DFT results

- KZn₃(CO₃)₄ (space group R32): r2SCAN mean Bader charge (K) 0.87 e, mean Bader charge (Zn) 1.50 e, mean Bader charge (C) 2.40 e, mean Bader charge (O) -1.24 e
- AgAu$_{6}$Sn (space group No. 187): r2SCAN shear modulus 18.6 GPa, Young's modulus 53.2 GPa, Poisson ratio 0.43, density 16.1 g/cm³, hydrostatic bulk modulus 127 GPa, universal anisotropy index 0.28
- K₂Pb₂USe₆ (potassium lead uranium selenide) (space group C2/m): r2SCAN+rVV10 shifted to the HSE06 gap refractive index at long wavelengths 2.61, electronic permittivity 6.81, refractive index at 589 nm 3.14, birefringence at long wavelengths 0.419, birefringence at 589 nm 0.919, onset of direct absorption at 1 per μm 2.21 eV
- Mg$_{14}$CrGa (space group No. 187): r2SCAN volume 21.4 Å³ per atom